Calculated properties

CoVO₄ (No. 63) by HSE06 hybrid DFT → calculated Eg 3.11 eV
ZrTaAg (P4/nmm) by r2SCAN meta-GGA → Zr 4d partial density of states at the Fermi level per eV per Zr atom 1.02, Ta 5d partial density of states at the Fermi level per eV per Ta atom 0.96, Ag 4d partial density of states at the Fermi level per eV per Ag atom 0.049